Simulation summary

interstitial O near the interface of amorphous HfO2 on amorphous SiO2, 1.3 Å into the amorphous HfO2 from interface 1, bonded to 3 Hf at charge +1, bonded to 1 Hf + 1 Si at charge -2 by TASK (remark: one site in one model; a metastable level in HSE06; includes a wider rearrangement of the stack; the defect moves or rebonds away from this site; not converged with the cell's size; its depth differs with its charge; the same calculation in HSE06 missed its lab check) -> thermodynamic charge-state transition energy (0/-1) measured from the valence band top of amorphous HfO2 1.15 eV
interstitial oxygen near the interface between amorphous HfO2 and the underlying amorphous Al2O3, 5.1 Å inside a-Al2O3 from interface 2, coordinated by 2 O (q = +2) or 3 Al (q = -2) by r²SCAN (remark: one site in one model; one charge is only metastable; the glass itself may hold the carrier; the defect moves or rebonds away from this site; its depth differs with its charge; the same calculation in HSE06 missed its lab check) -> thermodynamic charge-state transition energy (+2/0) measured from the valence band top of amorphous HfO2 -0.05 eV, thermodynamic charge-state transition energy (+1/0) measured from the valence band top of amorphous HfO2 -0.26 eV